First-principles data

Crystal  Case  Method  Remark  Initial-state average ICOHP of the back bonds to As left unbroken, for surface Ga that gains 1 added Br neighbors [eV]  ⟨ICOHP⟩ of intact Ga–As backbonds, after modification, surface Ga with 1 added Br [eV]
Br/GaAs(110) with 1.5 Br atoms nm⁻² adsorbed on the originally clean surface  1.35 nm² cell  r²SCAN+rVV10  from a provisional projection  -5.45  -4.74